Calculated properties

## Sc4IrCu2Zn (10-10) surface (space group R-3m), 6.6 Å slab
DFT (PBEsol) results
surface energy: 1.68 J/m2

## TiAgAl2 (space group I-4m2)
PBEsol+SOC results
remark: without LO-TO splitting
highest zone-center phonon frequency: 322 cm-1